Computed values

[WC] sodium manganese dioxide (P-1): net magnetic moment = 0.00 μB/atom
[DFT (LDA)] Be5CoO6 (Cm) (remark: not the ground state): net magnetic moment = 0.25 μB/atom